| Crystal | Space group | System | experiment | Functional | Remark | Theoretical band gap [eV] |
|---|---|---|---|---|---|---|
| CsCl-type CsAu | Pm-3m | at 1 GPa | CsAu (CsCl type, Pm-3m) at ambient pressure: optical gap = 2.6 eV (298 K) | DFT (r2SCAN) | - | 1.22 |
| Li2Si2O5 (LS2) | Ccc2 | +3% biaxial strain parallel to (001) | - | PW91 | - | 5.17 |
| S2 Se2 Sn1 Zr1 | - | atomically thin sheet, at the lattice parameters of SnPtS2Se2 | - | HSE03 | - | 0.19 |
| Ag3AsO3 | R3c | - | - | PBEsol+D3(BJ) | - | 1.88 |
| Mn2 Ni1 S2 Se1 | P3m1 | - | - | revPBE | doubtful | 0.00 |
| K2GeF6 (potassium germanium fluoride) | P-3m1 | +1% [0001] uniaxial strain, lateral dimensions fixed | - | DFT (PBEsol) | - | 6.01 |
| AlTaO4 | Pbcn | +2% uniaxial strain along [010] | - | revTPSS | - | 3.38 |
| Se1 Te1 W1 | P6_3mc | -0.75% biaxial strain parallel to (0001) | - | optB88-vdW | - | 0.86 |